DFT results

r2SCAN+rVV10 run on ordered KCd0.5Zn0.5P (Pmm2, #25) finished: modulus of rigidity = 25 GPa, E = 62 GPa
HSE run on Sb3Se2 (C2/m, #12) finished: calculated E_gap = 0.4 eV